crystal  space group  system  functional  remark  heat of solution without zero-point correction [eV]  zero-point-corrected energy of solution ΔE$_{sol}$ [eV]
RuSi  Pm$\bar{3}$m  bound Cl–vacancy pair, with the vacancy on the Ru site,, Cl next to 6 Si and 2 Ru, including the vacancy's formation, Cl taken from HCl with release of H2, removed Ru referred to the pure element  r2SCAN  not checked against measurements  7.34  7.34